Calculated properties

compound  symmetry  functional  result
Na14Mg2O9  P-3  DFT-r2SCAN  effective mass of electrons in the (001) plane 0.39 m_0; effective electron mass in the c direction 0.40 m_0
monoclinic AgHP₂O₆  #15  r²SCAN+rVV10  effective mass of electrons along the crystallographic a axis 0.64 m_0; electron effective mass along b 1.1 m_0; effective mass of electrons along the ab-plane normal 1.2 m_0
tetragonal copper(I) fluoride  #141  DFT-r2SCAN  effective mass of electrons in the (001) plane 1.9 m_0; effective electron mass in the c direction 1.3 m_0
monoclinic Ca₂ScPaN₄  #10  DFT-r2SCAN  effective mass of electrons in the [101] direction 0.37 m_0; electron effective mass along b 0.45 m_0; electron mass 2° off the [101̄] direction 1.9 m_0
monoclinic CsUNbO₆  #14  DFT-r2SCAN  electron effective mass along b 18 m_0; effective electron mass in the c direction 27 m_0
orthorhombic Sr(AsF₃)(AsF₆)₂  #19  DFT-r2SCAN  effective mass of electrons along the crystallographic a axis 1.8 m_0; electron effective mass along b 4.5 m_0; effective electron mass in the c direction 6.6 m_0
BaZnSiO4  Cm  DFT-r2SCAN  electron mass 10° off the [101̄] direction 0.42 m_0; electron mass 26° off the [101] direction 0.45 m_0; electron effective mass along b 0.47 m_0
monoclinic Tl₃LaY₂S₆  #12  r²SCAN+rVV10  electron effective mass at 3° from the normal to the ab plane 1.0 m_0; electron effective mass me* at 3° from a 1.2 m_0; electron effective mass along b 1.3 m_0
monoclinic Tl₄ScCl₇  #12  r²SCAN+rVV10  electron effective mass along b 1.2 m_0; effective electron mass in the c direction 15 m_0
monoclinic K₂NdP₂S₇  #14  r²SCAN+rVV10  electron effective mass along b 0.63 m_0; electron effective mass perpendicular to the bc plane 1.6 m_0; effective electron mass in the c direction 6.7 m_0
monoclinic Rb₄ThO₄  #12  DFT-r2SCAN  electron effective mass along b 0.66 m_0; electron mass 22° off the [101] direction 0.74 m_0; effective mass of electrons in the [101̄] direction 0.78 m_0
orthorhombic RaY₂NiO₅  #71  r²SCAN+U  effective electron mass in the c direction 0.56 m_0; effective mass of electrons along the crystallographic a axis 0.96 m_0; electron effective mass along b 0.98 m_0